First-principles data

HSE06 hybrid DFT run on wurtzite AlN [P63mc], C on N's site next to O on N's site, charge +1, spin 1/2, about C1 symmetry, nucleus: Al with 3 N at 1.86 to 1.89 Å and 1 C at 2.04 Å, 2.04 Å from the atom with the most spin (remark: the isotropic part lacks core polarization) finished: principal ²⁷Al hyperfine value (smallest in size) = 31.0 MHz, principal ²⁷Al hyperfine value (middle in size) = 31.4 MHz, principal ²⁷Al hyperfine value (largest in size) = 87.2 MHz
HSE06 hybrid DFT run on alpha-Al2O3 [R-3c, #167], chromium dopant on an aluminum site (Cr_Al), charge -2, spin 5/2, about C3 symmetry, nucleus: Al with 6 O at 1.78 to 2.02 Å, 3.01 Å from the atom with the most spin, mean of 3 alike (remark: the isotropic part lacks core polarization) finished: principal ²⁷Al hyperfine value (smallest in size) = 0.02 MHz, principal ²⁷Al hyperfine value (middle in size) = 0.34 MHz, principal ²⁷Al hyperfine value (largest in size) = 2.22 MHz